compound; case; functional; remark; result
the reaction CHNH* → CNH* + H* on Si/Ti-terminated C54-TiSi2(131) (axes a < b < c); -; RPBE//rev-vdW-DF2; -; activation energy from the adsorbed reactant 0.85 eV
surface reaction HCOOH_ads → HCOO_ads + H_ads on single-crystal Ru(0001); -; optB88-vdW//rev-vdW-DF2; the same calculation in rev-vdW-DF2 missed its lab check; "activation energy from the adsorbed reactant 0.33 eV; ETS relative to the gas-phase reactant -0.54 eV"
cyclo[CH2CH2CH2CH2CH]* + * → cyclo[CH2CH2CH2CHCH]* + H* on Ti5Si3(0001) (Si/Ti-terminated); -; r2SCAN+rVV10//rev-vdW-DF2; "the same calculation in rev-vdW-DF2 missed its lab check; run without spin, with rev-vdW-DF2's change with spin added; the program warned about an electronic state"; activation energy from the adsorbed reactant 0.90 eV
the reaction SiHI2* → SiHI* + I* on Si-terminated IrSi(011) (axes b < a < c); -; r2SCAN+rVV10//rev-vdW-DF2; the same calculation in rev-vdW-DF2 missed its lab check; activation energy from the adsorbed reactant 0.08 eV
surface reaction CCH2CHC_ads → CCHCHC_ads + H_ads on single-crystal Ir(111); -; RPBE//rev-vdW-DF2; -; activation energy from the adsorbed reactant 0.93 eV
CCHNCC(a) → CCHNC(a) + C(a) on the nickel (111) surface; -; RPBE//rev-vdW-DF2; -; activation energy from the adsorbed reactant 1.43 eV
surface reaction CH3CCHC(C)O_ads → CH3CCHCC_ads + O_ads on single-crystal Mo(321); -; r2SCAN+rVV10//rev-vdW-DF2; the same calculation in rev-vdW-DF2 missed its lab check; activation energy from the adsorbed reactant 0.66 eV
CH2NH2(ads) → CH2(ads) + NH2(ads) on CoSi2(111) with Si termination; -; rev-vdW-DF2; this method missed its lab check; activation energy from the adsorbed reactant 0.64 eV
Si(CH3)2* dissociation into SiCH3* and CH3* on Cu(111); -; optB88-vdW//rev-vdW-DF2; the same calculation in rev-vdW-DF2 missed its lab check; activation energy from the adsorbed reactant 1.07 eV
SiClI_ad → SiI_ad + Cl_ad on δ-Ni2Si (100) (Ni-terminated, axes b < a < c); -; rev-vdW-DF2; "this method missed its lab check; an adsorbate has partly split"; activation energy from the adsorbed reactant 0.71 eV
surface reaction PO(ads) → O(ads) + P(ads) on Si-terminated Mo3Si(110); -; rev-vdW-DF2; "this method missed its lab check; the saddle has no imaginary mode on a rigid slab"; activation energy from the adsorbed reactant 0.18 eV
bond-breaking step that turns adsorbed CH3CH(CH)CH3 into adsorbed CH3CH(C)CH3 plus hydrogen adatom on Al/Ni-terminated NiAl(110); -; rev-vdW-DF2; this method missed its lab check; activation energy from the adsorbed reactant 0.32 eV
reaction (EtCp)* → cyclo[C(CHCH3)CHCHCHCH]* + H* on Al/Co-terminated CoAl(110); -; rev-vdW-DF2; this method missed its lab check; activation energy from the adsorbed reactant 0.25 eV
decomposition of Al(CH3CH(CH2)CH3)2* to Al(CH3CH(CH2)CH3)* and CH3CH(CH2)CH3* on the Al/Sc-terminated (111) surface of Al3Sc; -; rev-vdW-DF2; this method missed its lab check; activation energy from the adsorbed reactant 0.84 eV
the reaction SiClF3* → SiF3* + Cl* on Si-terminated TaSi2(10-12); -; rev-vdW-DF2; this method missed its lab check; "activation energy from the adsorbed reactant 0.50 eV; ETS relative to the gas-phase reactant 0.22 eV"
the reaction W(OH)* → W* + OH* on W(110); -; rev-vdW-DF2; this method missed its lab check; activation energy from the adsorbed reactant 0.86 eV
the reaction CH3CH(CH3)NCHCNCH(CH3)CH3* → CH3CH(CH3)NCCHNC(CH3)CH3* + H* on Co/Si-terminated CoSi(100); -; r2SCAN+rVV10//rev-vdW-DF2; "the same calculation in rev-vdW-DF2 missed its lab check; the slab's lower magnetic state isn't used"; activation energy from the adsorbed reactant 0.88 eV
the reaction CCCC* → 2 C2* on Si-terminated tetragonal MoSi2(112); -; r2SCAN+rVV10//rev-vdW-DF2; "the same calculation in rev-vdW-DF2 missed its lab check; the saddle has no imaginary mode on a rigid slab; the surface itself rearranges; the barrier may be too low, as DFT didn't follow the whole path"; activation energy from the adsorbed reactant 1.93 eV
CH3C(CH2)(CH3)N* → CH3C(CH2)CH3* + N* on the Al-terminated Al3Ta(110) surface; -; RPBE//rev-vdW-DF2; -; activation energy from the adsorbed reactant 0.60 eV
SiCl3CH2CHCH2* → CH2CHCH2* + SiCl3* step on Si-terminated RhSi(011), MnP prototype, with b < a < c; -; r2SCAN+rVV10//rev-vdW-DF2; the same calculation in rev-vdW-DF2 missed its lab check; "activation energy from the adsorbed reactant 1.54 eV; ETS relative to the gas-phase reactant 0.29 eV"
bond-breaking step that turns adsorbed CH3CCHCCH3 into adsorbed CH3CCHCCH2 plus hydrogen adatom on Al/Ir-terminated IrAl(110); -; rev-vdW-DF2; this method missed its lab check; activation energy from the adsorbed reactant 1.13 eV
reaction Ta((CH3)3CN)(NH2)* → Ta((CH3)3CN)(NH)* + H* on N-terminated ε-TaN(10-11); -; RPBE//rev-vdW-DF2; the barrier may be too low, as DFT didn't follow the whole path; activation energy from the adsorbed reactant 1.09 eV
bond-breaking step that turns adsorbed Hf(NH2)Cl4 into adsorbed Hf(NH)Cl4 plus hydrogen adatom on Hf/N-terminated HfN(100); -; RPBE//rev-vdW-DF2; the program warned about an electronic state; activation energy from the adsorbed reactant 1.43 eV
reaction Ni(acac)2* → Ni(CH3C(O)CHC(CH2)O)(acac)* + H* on Si-terminated NiSi2(111); acac: acetylacetonate; optB88-vdW//rev-vdW-DF2; "the same calculation in rev-vdW-DF2 missed its lab check; a lower path, on which other bonds change too, may exist; the barrier may be too low, as DFT didn't follow the whole path"; "activation energy from the adsorbed reactant 1.16 eV; ETS relative to the gas-phase reactant -0.81 eV"